HSE06 run on TaZrN₂ (No. 26) finished: density of states within about 0.2 eV of the Fermi level = 0.201 states/eV per atom
v2-sregTM run on Mg2AgAlS4 (I-42m) finished: hole mass (harmonic mean over directions) = 1.789 m_e
PBEsol run on beta-cristobalite silicon(IV) oxide (No. 122), [110], [001] shear strain component = +3.6% (remark: doubtful: two programs disagree under PBEsol) finished: lattice thermal conductivity along the c axis at 300 K = 8.007 W/(m K); vs experiment: unstrained SiO2 (quartz, P3121): thermal conductivity = 10 W/(m K) (single crystal, along c, 300 K)
r²SCAN run on Bi4S3O4 (Amm2) finished: formation energy = -0.93 eV per atom